adsorbed CH3CH(CH3)OH on Mo(110) with preadsorbed C6H6 at 1.7 per nm², simulation cell of 1.75 nm² in the surface plane by rev-vdW-DF2 (remark: this method missed its lab check on clean surfaces; the clean surface's cell may differ in width) → ΔE_ads relative to the clean surface (positive = weaker adsorption) 0.19 eV